Au_4 on clean Ge(100)-p(2×2) with buckled dimers, lowest-energy isomer identified, without surface reaction / r²SCAN+rVV10 (remark: this method missed its lab check; rests on an intact structure that is metastable against reacting with the surface; the flat form isn't level) / formation energy per metal atom (reference: bulk metal): 0.47 eV / energy released per atom on forming the adsorbed cluster from free gas-phase atoms (positive if exothermic): 3.34 eV / energy required to break up into separate 2- and 2-atom clusters on the surface: 0.47 eV
a 3-atom Rh cluster on a free monolayer of MoS2, with one top S in 16 missing, lowest form found, unreacted with the surface / PBEsol (remark: the same calculation in r2SCAN+rVV10 missed its lab check) / formation energy per metal atom (reference: bulk metal): 1.44 eV / energy released per atom on forming the adsorbed cluster from free gas-phase atoms (positive if exothermic): 5.23 eV
supported Pt_4 cluster on bare m-HfO₂(1̄11), lowest-energy isomer identified, without surface reaction / r²SCAN+rVV10 (remark: this method missed its lab check) / formation energy per metal atom (reference: bulk metal): 1.69 eV / energy released per atom on forming the adsorbed cluster from free gas-phase atoms (positive if exothermic): 4.42 eV / energy required to break up into separate 2- and 2-atom clusters on the surface: 2.16 eV
adsorbed magnesium cluster of 3 atoms on the clean Ti-terminated TiN(111) surface, lowest-energy isomer identified, without surface reaction / PBEsol (remark: the same calculation in r2SCAN+rVV10 missed its lab check; the slab's magnetism may be an artefact) / formation energy per metal atom (reference: bulk metal): -0.47 eV / energy released per atom on forming the adsorbed cluster from free gas-phase atoms (positive if exothermic): 2.18 eV
cluster of 3 molybdenum atoms on the (100) face of silicon (2×1 reconstruction), with one OH and one H coadsorbed on every dimer and all OH lined up on one side of the row, lowest-energy configuration found, surface reaction allowed / rev-vdW-DF2 (remark: the same calculation in r2SCAN+rVV10 missed its lab check; an atom lies within the surface; it reacts with the surface, and a lower structure may well be missing) / formation energy per metal atom (reference: bulk metal): 2.04 eV / energy released per atom on forming the adsorbed cluster from free gas-phase atoms (positive if exothermic): 4.72 eV
Ru_4 on the α-cristobalite SiO₂(101) surface, surface F concentration 4.9 nm⁻², lowest-energy isomer identified, without surface reaction / rev-vdW-DF2 (remark: the same calculation in r2SCAN+rVV10 missed its lab check; rests on an intact structure that is metastable against reacting with the surface; a cluster reacted with the surface in this method; the flat form may be barely stable, or a saddle) / formation energy per metal atom (reference: bulk metal): 3.74 eV / energy released per atom on forming the adsorbed cluster from free gas-phase atoms (positive if exothermic): 3.42 eV / energy required to break up into separate 2- and 2-atom clusters on the surface: 5.16 eV
6-atom Ru cluster on the β-Si₃N₄(101̄0) surface terminated by 4.5 NH₂ and 4.5 NH per nm², lowest-energy isomer identified, without surface reaction / rev-vdW-DF2 (remark: the same calculation in r2SCAN+rVV10 missed its lab check) / formation energy per metal atom (reference: bulk metal): 2.60 eV / energy released per atom on forming the adsorbed cluster from free gas-phase atoms (positive if exothermic): 4.56 eV / energy required to break up into separate 4- and 2-atom clusters on the surface: 4.79 eV
Pd_2 on Ru(0001)-(2×2)-O (0.25 ML, hcp sites), lowest-energy isomer identified, without surface reaction / RPBE (remark: the same calculation in r2SCAN+rVV10 missed its lab check; this method wrongly makes the bulk metal magnetic) / formation energy per metal atom (reference: bulk metal): 0.51 eV
Re_4/ML-WSe₂ (ML = monolayer), lowest-energy isomer identified, without surface reaction / rev-vdW-DF2 (remark: the same calculation in r2SCAN+rVV10 missed its lab check) / formation energy per metal atom (reference: bulk metal): 3.97 eV / energy released per atom on forming the adsorbed cluster from free gas-phase atoms (positive if exothermic): 4.11 eV
a 2-atom Co cluster on Si0.5Ge0.5(100)-(2×1), with one H on each dimer atom, lowest form found, including any reaction with the surface / PBEsol (remark: the same calculation in r2SCAN+rVV10 missed its lab check; it reacts with the surface, and a lower structure may well be missing) / formation energy per metal atom (reference: bulk metal): 1.10 eV / energy released per atom on forming the adsorbed cluster from free gas-phase atoms (positive if exothermic): 4.72 eV